When a self-supporting film (orientation (001), thickness 0.57 nm) of TaP in I4$_{1}$md (non-symmetric slab, 4 layers of atoms, tantalum-terminated upper face decorated with ordered nitrogen adatoms at an areal density of 9 nm⁻²) is calculated with r²SCAN (remark: this method missed its lab check on elements' work functions), the mean work function φ (upper and lower surfaces) is 6.24 eV.